- TlAgHgTeSe [Pnma]: r²SCAN E_f -0.2 eV per atom
- Ba2CaIrO6 [Fm-3m]: r2SCAN+rVV10 E_f -2.5 eV per atom
- ZrTiCl [P-3m1]: vdW-DF-cx E_f -0.8 eV per atom
- AgCl2 [P2/c]: HSE E_f -0.4 eV per atom